Simulation summary

Q: What does LAK on r2SCAN+rVV10 geometries give for 2H-MoTe2 (P63/mmc) containing 1.6×10²¹ cm⁻³ substitutional Re_Mo defects (12.5% of Mo sites) (bulk, supercell with neutral dopants, fixed undoped r2SCAN+rVV10 lattice, Wyckoff site symmetry mm2, spin-orbit coupling omitted) (remark: not checked against measurements; another form is close in energy, and other methods may prefer it)?
A: The Ec(K) − E_CBM in the undoped host is 0.171 eV, the undoped-host depth of the valence-band extremum at K below the valence-band edge is 0.025 eV and the change on doping in the depth of the valence valley at K below the valence band edge is -0.068 eV.

Q: What does HSE06 on r2SCAN+rVV10 geometries give for 2H-MoTe2 (P63/mmc) containing 1.6×10²¹ cm⁻³ substitutional I_Te defects (6.25% of Te sites) (bulk layered crystal, periodic neutral dopants, undoped r2SCAN+rVV10 lattice, site symmetry 3m, no SOC) (remark: not checked against measurements; another form is close in energy, and other methods may prefer it; its carriers are neither clearly free nor bound)?
A: The Ec(K) − E_CBM in the undoped host is 0.175 eV, the undoped-host depth of the valence-band extremum at K below the valence-band edge is 0.054 eV and the change on doping in the depth of the valence valley at K below the valence band edge is -0.179 eV.

Task: estimate the LAK on r2SCAN+rVV10 geometries result for 2H-MoTe2 (P63/mmc) containing 1.6×10²¹ cm⁻³ substitutional Br_Te defects (6.25% of Te sites) (bulk vdW solid, neutral dopant array, undoped-host lattice parameters from r2SCAN+rVV10, site point group m, SOC off) (remark: not checked against measurements; another form is close in energy, and other methods may prefer it).
Answer: Ec(K) − E_CBM in the undoped host 0.171 eV, undoped-host depth of the valence-band extremum at K below the valence-band edge 0.025 eV and change on doping in the depth of the valence valley at K below the valence band edge -0.030 eV